With LDA, we obtain for antipolar Pbca HfO2 co-doped with 12.5% Gd and 6.25% Ge on the cation sublattice and charge-compensated by 3.12% vacancies on the O sublattice (σ = 0, single SQS configuration, Hf26Gd4Ge2O62) (remark: not checked against measurements; a more distorted form of the stress-free antipolar phase is lower) a shortest pseudocubic lattice parameter of 4.995 Å, an intermediate pseudocubic lattice parameter of 5.047 Å and a longest pseudocubic lattice constant of 5.187 Å.
Calculations on P21/c-phase HfO2 with 12.5% of the cation sites taken by Al and 6.25% of the anion sites taken by F (σ = 0, single SQS configuration, Hf28Al4O60F4) with LDA (remark: not checked against measurements) yield a shortest pseudocubic lattice parameter of 5.016 Å, an intermediate pseudocubic lattice parameter of 5.065 Å and a longest pseudocubic lattice constant of 5.248 Å.